Calculated properties

Ti3VSiC2 [Cmcm] was studied in GGA-PBEsol, where its formation energy equals -0.82 eV per atom.